First-principles data

With HSE06@PBE, we obtain for a nanosheet of Bi<sub>3</sub>SbSeTe<sub>5</sub> (space group Pm, no. 6) (2 layers) (remark: doubtful) an electron affinity (EA) of 4.18 eV. Calculations on InN(10-10) surface (6.2 Å film) with DFT (PBE) yield an electron affinity (EA) of 4.56 eV. Experimentally, InN (P63mc) has an electron affinity of 5.8 eV (approximate). Calculations on a nanosheet of ordered InSe<sub>0.5</sub>S<sub>0.5</sub> (space group R3m, no. 160) (3 layers) with DFT (LDA) (remark: doubtful) yield an electron affinity (EA) of 5.08 eV. With DFT (LDA), we obtain for GaInNAs(11-20) surface (space group P3m1, no. 156) (7.5 Å film) an electron affinity (EA) of 4.77 eV. With HSE06@PBE, we obtain for ordered Al<sub>0.5</sub>Ga<sub>0.5</sub>P(11-20) surface (space group P3m1, no. 156) (3.9 Å film) an electron affinity (EA) of 3.49 eV. Calculations on AlInO<sub>3</sub>(010) surface (space group Cc, no. 9) (12.1 Å film) with hybrid DFT (HSE06) yield an electron affinity (EA) of 3.98 eV. Calculations on a (0001)-oriented film of Si<sub>3</sub>N<sub>4</sub> (about 7 Å thick, with Sb for the outermost N) with DFT (PBE) yield an electron affinity (EA) of 3.72 eV. With DFT (LDA), we obtain for ordered Mg<sub>0.5</sub>Zn<sub>0.5</sub>Te(11-20) surface (space group P3m1, no. 156) (8.8 Å film) an electron affinity (EA) of 3.69 eV. Calculations on a sheet of Bi2Te2Se (space group R-3m) (1 layer) with hybrid DFT (HSE06) yield an electron affinity (EA) of 4.36 eV. Calculations on ordered Si<sub>0.5</sub>Ge<sub>0.5</sub>(010) surface (space group Pmm2, no. 25) (13.9 Å film, hydrogen-capped) with HSE06@PBE yield an electron affinity (EA) of 3.30 eV. With PBE+D3(BJ), we obtain for an isolated sheet of ReVS3Te (space group #31) (1L) (remark: doubtful) an electron affinity (EA) of 3.76 eV. With DFT (r2SCAN), we obtain for the (100) surface of TiGeO4 (space group Cmmm) (9.6 Å film) an electron affinity (EA) of 6.34 eV. With rev-vdW-DF2, we obtain for a (001)-oriented film of SnBa<sub>2</sub>O<sub>4</sub> (about 13 Å thick, with Pb for the outermost Ba) an electron affinity (EA) of 2.96 eV. Calculations on ordered AlP<sub>0.4</sub>As<sub>0.4</sub>Sb<sub>0.2</sub>(010) surface (space group Imm2, no. 44) (4.0 Å film) with DFT (r2SCAN) yield an electron affinity (EA) of 3.49 eV. Calculations on a (001)-oriented film of ZrSiO<sub>4</sub> (about 8 Å thick, with S for the outermost O) with HSE06@PBE yield an electron affinity (EA) of 4.06 eV. Calculations on a nanosheet of HfSeTe (under +2.4% of biaxial strain in its plane) with DFT (PBE) yield an electron affinity (EA) of 4.98 eV.